| Compound | Case | Theory | Remark | Result |
|---|---|---|---|---|
| quartz-type GeO2 | Hf-H pair (Hf_Ge–H_i), charge 0, spin 1/2, about C1 symmetry, nucleus: Hf with 4 O at 1.91 to 2.02 Å, part of the defect, 3.07 Å from the atom with the most spin | DFT-HSE06 | this charge is never the stable one; the isotropic part lacks core polarization | smallest-magnitude principal value of the ¹⁷⁷Hf hyperfine tensor 48.7 MHz; principal component of A(¹⁷⁷Hf) with the second-largest magnitude 49.5 MHz; principal component of A(¹⁷⁷Hf) with the largest absolute value 65.8 MHz |
| In2O3 in the amorphous state | O atom (bonded to 4 In; 3.14 Å from the defect) at an O vacancy with one H 2.5 Å away (charge -1; as H on metal; the missing O was bonded to 3 In; the metals nearest to the vacant site are In at 1.7 Å, In at 2.0 Å, In at 2.5 Å, In at 3.3 Å and In at 4.0 Å) | DFT-r2SCAN | such values missed their lab check; a learned potential made the glass; it may ionize in a larger cell; metals trap two of the electrons, and in HSE06 such forms are almost never as stable as charge +1 | NQCC C_Q for ¹⁷O 1.57 MHz; EFG tensor asymmetry 0.61 |